First-principles data

Q: What does optB88-vdW give for the (110) surface of ScHfIr2 in P4/mmm (6.6 Å film)?
A: The work function φ is 4.52 eV.